First-principles data

| compound | symmetry | system | method | remark | volume per atom [Å^3/atom] |
|---|---|---|---|---|---|
| Ti8Si7Ge | P2/m | ε_[100] = +1.2%, uniaxial | PET-OMAD-S (machine-learned potential) | doubtful | 14.3 |